compound	case	theory	remark	result
a-SiO$_2$ with a surface OH coverage of 4.1 per nm²	reaction OH* + CF3COOH → O2CCF3* + H2O, 1.45 nm² cell, gas at 10 Pa	transition-state theory on rev-vdW-DF2//r2SCAN+rVV10	this method missed its lab check on sticking probabilities; one patch of a glass that a learned potential made; the slab has a lower form	log10 of the net turnover frequency in s⁻¹ at 150 °C, neglecting competing reactions -4.5; log10 of the net turnover frequency in s⁻¹ at 250 °C, neglecting competing reactions -4.0; log10 of the net turnover frequency in s⁻¹ at 350 °C, neglecting competing reactions -3.7; log10 of the net turnover frequency in s⁻¹ at 450 °C, neglecting competing reactions -3.5
bare W(110)	reaction Ru(tmm)(CO)3 → C7H5O3Ru* + H* (by C-H scission; Ru(tmm)(CO)3 = tricarbonyl(trimethylenemethane)ruthenium) at a full inhibitor layer of aniline (bound by aniline → C6H6N* + ½ H2; 2.0 per nm²), less one molecule per cell,, 1.48 nm² cell, gas at 10 Pa	transition-state theory on r2SCAN+rVV10	not checked against measurements; with estimated vibrations	log10 of the net turnover frequency in s⁻¹ at 150 °C, neglecting competing reactions 4.2; log10 of the net turnover frequency in s⁻¹ at 250 °C, neglecting competing reactions 4.2; log10 of the net turnover frequency in s⁻¹ at 350 °C, neglecting competing reactions 4.1
a-Al$_2$O$_3$ with a surface OH coverage of 7.2 per nm²	reaction [C6H5N]H* + Hf(NMe2)4 → [C6H5N]Hf(NMe2)3* + HNMe2 (Hf(NMe2)4 = tetrakis(dimethylamido)hafnium) at a full inhibitor layer of aniline (bound by aniline + OH* → C6H6N* + H2O; 4.5 per nm²), 1.11 nm² cell, gas at 10 Pa	transition-state theory on rev-vdW-DF2//r2SCAN+rVV10	not checked against measurements; from a constrained structure, not a true saddle; one patch of a glass that a learned potential made; the final products' energy is unknown; the slab has a lower form; with estimated vibrations	log10 of the net turnover frequency in s⁻¹ at 150 °C, neglecting competing reactions -61.4; log10 of the net turnover frequency in s⁻¹ at 250 °C, neglecting competing reactions -50.7; log10 of the net turnover frequency in s⁻¹ at 350 °C, neglecting competing reactions -43.4
hydroxylated m-ZrO$_2$($\bar{1}$11) with 4.5 × 10¹⁴ bridging OH/cm²	reaction MoCl5 → MoCl4* + Cl* at a full inhibitor layer of aniline (bound by aniline + OH* → C6H6N* + H2O; 2.3 per nm²), less one molecule per cell,, 1.33 nm² cell, gas at 10 Pa	transition-state theory on r2SCAN+rVV10	not checked against measurements; the product can fall back, so it assumes a further step that takes 1 s; with estimated vibrations	log10 of the net turnover frequency in s⁻¹ at 250 °C, neglecting competing reactions -0.9; log10 of the net turnover frequency in s⁻¹ at 400 °C, neglecting competing reactions -0.7; log10 of the net turnover frequency in s⁻¹ at 550 °C, neglecting competing reactions -0.6
amorphous Si3N4 with 4.3 NH2 and 4.3 NH per nm²	reaction N-H* + MoCl5 → N-MoCl4* + HCl at a full inhibitor layer of HCOOH (bound by HCOOH + NH2* → CHO2* + NH3; 4.3 per nm²), less one molecule per cell,, 1.16 nm² cell, gas at 10 Pa	transition-state theory on rev-vdW-DF2//r2SCAN+rVV10	not checked against measurements; its edge-sharing tetrahedra may be unusually reactive; one patch of a glass that a learned potential made; the slab has a lower form; with estimated vibrations	log10 of the net turnover frequency in s⁻¹ at 250 °C, neglecting competing reactions -1.9; log10 of the net turnover frequency in s⁻¹ at 400 °C, neglecting competing reactions -1.6; log10 of the net turnover frequency in s⁻¹ at 550 °C, neglecting competing reactions -1.4
a-HfO$_2$ with a surface OH coverage of 6.7 per nm²	reaction [CH3S]* + HfCp(NMe2)3 → NMe2* + [CH3S]Hf(C5H5)(NMe2)2 (HfCp(NMe2)3 = (cyclopentadienyl)tris(dimethylamido)hafnium) at a full inhibitor layer of methanethiol (bound by MeSH + OH* → CH3S* + H2O; 3.3 per nm²), 1.19 nm² cell, gas at 10 Pa	transition-state theory on optB88-vdW//r2SCAN+rVV10	not checked against measurements; from a constrained structure, not a true saddle; one patch of a glass that a learned potential made; the true top may be higher; with estimated vibrations	log10 of the net turnover frequency in s⁻¹ at 150 °C, neglecting competing reactions -1.4; log10 of the net turnover frequency in s⁻¹ at 250 °C, neglecting competing reactions -2.5; log10 of the net turnover frequency in s⁻¹ at 350 °C, neglecting competing reactions -3.2
Ru (0001), bare	reaction Ru(EtCp)2 → C14H17Ru* + H* (by C-H scission; Ru(EtCp)2 = bis(ethylcyclopentadienyl)ruthenium) at a full inhibitor layer of methanesulfonic acid (bound by MeSO3H → CH3SO3* + ½ H2; 5.7 per nm²), less one molecule per cell,, 1.57 nm² cell, gas at 10 Pa	transition-state theory on r2SCAN+rVV10	not checked against measurements; assumes that the H is carried off; with estimated vibrations	log10 of the net turnover frequency in s⁻¹ at 150 °C, neglecting competing reactions -6.3; log10 of the net turnover frequency in s⁻¹ at 250 °C, neglecting competing reactions -5.4; log10 of the net turnover frequency in s⁻¹ at 350 °C, neglecting competing reactions -4.7
clean TiN(100)	reaction Hacac → C5H7O2* + H* (by C-H scission, with the H going to the surface's N; Hacac = acetylacetone (enol)), 1.16 nm² cell, gas at 10 Pa	transition-state theory on optB88-vdW//r2SCAN+rVV10	r2SCAN+rVV10 missed its lab check on sticking probabilities; the product can fall back, so it assumes a further step that takes 1 s; with estimated vibrations	log10 of the net turnover frequency in s⁻¹ at 150 °C, neglecting competing reactions -9.1; log10 of the net turnover frequency in s⁻¹ at 250 °C, neglecting competing reactions -7.1; log10 of the net turnover frequency in s⁻¹ at 350 °C, neglecting competing reactions -6.2; log10 of the net turnover frequency in s⁻¹ at 450 °C, neglecting competing reactions -7.1
Mo (110), bare	reaction Mo(cht)(CO)3 → Mo(cht)(CO)2* + CO* (Mo(cht)(CO)3 = tricarbonyl(cycloheptatriene)molybdenum) at a full inhibitor layer of trimethoxy(propyl)silane (bound by Si(nPr)(OMe)3 → SiC5H13O2* + CH2O* + ½ H2; 2.0 per nm²), less one molecule per cell,, 1.54 nm² cell, gas at 10 Pa	transition-state theory on rev-vdW-DF2//r2SCAN+rVV10	not checked against measurements; a spectator ligand has slipped on or left its metal; a structure isn't fully relaxed; an unconfirmed saddle; the inhibitors move aside, over an unknown barrier; with estimated vibrations	log10 of the net turnover frequency in s⁻¹ at 150 °C, neglecting competing reactions 4.2; log10 of the net turnover frequency in s⁻¹ at 250 °C, neglecting competing reactions 4.1; log10 of the net turnover frequency in s⁻¹ at 350 °C, neglecting competing reactions 4.1
Cu (111), bare	reaction Hf(NMe2)4 → C8H23HfN4* + H* (by C-H scission; Hf(NMe2)4 = tetrakis(dimethylamido)hafnium) at a full inhibitor layer of 1,2,4-triazole (bound by triazole → C2H2N3* + ½ H2; 5.4 per nm²), 1.48 nm² cell, gas at 10 Pa	transition-state theory on r2SCAN+rVV10	not checked against measurements; assumes that the H is carried off; the inhibitors move aside, over an unknown barrier; with estimated vibrations	log10 of the net turnover frequency in s⁻¹ at 150 °C, neglecting competing reactions -2.3; log10 of the net turnover frequency in s⁻¹ at 250 °C, neglecting competing reactions 0.0; log10 of the net turnover frequency in s⁻¹ at 350 °C, neglecting competing reactions -0.7
amorphous TiO2 substrate (OH coverage 4.1 nm⁻²) on which Mo(CO)6 has reacted to give surface-bound Mo(CO)5 and free CO	reaction Mo(CO)5* + H2 → Mo(CO)5(H2) (which leaves the surface), 1.46 nm² slab cell, gas phase at 10 Pa	transition-state theory on ωB97M-V//r2SCAN+rVV10	not checked against measurements; one patch of a glass that a learned potential made	log10 of the net turnover frequency in s⁻¹ at 150 °C, neglecting competing reactions -4.5; log10 of the net turnover frequency in s⁻¹ at 250 °C, neglecting competing reactions -2.9; log10 of the net turnover frequency in s⁻¹ at 350 °C, neglecting competing reactions -1.8; log10 of the net turnover frequency in s⁻¹ at 450 °C, neglecting competing reactions -0.9